First-principles data

Crystal, Space group, System, Method, Remark, Result
Cd2ZnSeTe2, P3m1, -, SCAN0, -, computed widest DOS gap near the Fermi level E_F 1.818 eV; computed occupied-unoccupied gap 1.818 eV
Al1 In6 P5 Sb2, R3m, "neutral vacant antimony site (Va(Sb)) (next to 1 Al and 3 In), 42-atom supercell", r2SCAN+D3(BJ), "doubtful: the moment doesn't fit the electron count, so bands are partly filled on this k-mesh", M_tot per cell 0.871 μB; highest spin magnetic moment among all atomic sites 0.102 μB
Ga2 Hf6 N1, P3̄m1, -, DFT (PBEsol), -, density of states N(E) averaged over approximately E_F ± 0.4 eV 0.808 states/eV per atom; C11 160.0 GPa; C12 156.3 GPa; C13 80.20 GPa; C33 241.0 GPa; C44 55.69 GPa
Ca1 Cl1 Fe1 O2, C2/m, "neutral antisite calcium on the iron sublattice (Ca(Fe)), vs. pure elements, 30 atoms/cell", r2SCAN meta-GGA, not the ground state, defect formation energy -2.25 eV
Pb4SnS5, C2/m, -, vdW-DF3-opt1, -, computed occupied-unoccupied gap 0.116 eV
Ni1 Pd2 Sc4 Zn1, R3̄m, -, DFT (PBEsol), -, bulk modulus K 112 GPa
Fe1 Hf4, -, "(100) thin film, thickness ≈ 12 Å, Zr substituted for the outermost Hf", HSE06 hybrid DFT, -, computed band gap E_g 0.00 eV
Ga1 N4 P1 Zn2(100) surface, I4̄, film 6.7 angstroms in thickness, HSE06 hybrid DFT, doubtful: the cell's symmetry or starting geometry may have kept it from a lower structure, computed E_g (direct) 1.396 eV
Al2 V5(100) surface, C2/m, film 13.7 angstroms in thickness, HSE06 hybrid DFT, -, computed band gap E_g 0.00 eV
Co5 Cu1 Ga4(101) surface, P4/mmm, film 11.1 angstroms in thickness, r2SCAN+rVV10, -, magnetic moment per atom 0.51 μB/atom
Ga2 S5, C2/m, -, r2SCAN+D3(BJ), -, cell volume per atom 21.2 Å³/atom
As1 Ga1 In4 P4(100) surface, Imm2, film 6.2 angstroms in thickness, r2SCAN meta-GGA, -, E_vac − E_VBM 5.23 eV
Co2 Ge3(010) surface, C2/c, film 9.9 angstroms in thickness, DFT (PBEsol), -, surface energy 1.17 J m-2
Ag1 Au5, -, "(101̄0) thin film, ~9 Å thick ({11-20} of the parent hexagonal lattice)", HSE06 hybrid DFT, -, computed band gap E_g 0.00 eV
As2 In6 P3 Sb1, P1, "germanium replacing arsenic (Ge(As)), substituted fraction x = 1/6", SevenNet-l3i5+D3(BJ) (machine-learned potential), -, substitution energy 0.67 eV
Au3InAl, P21/m, "(010) surface, 6.4 Å film", r2SCAN meta-GGA, -, density of states N(E) averaged over approximately E_F ± 0.2 eV 0.383 states/eV per atom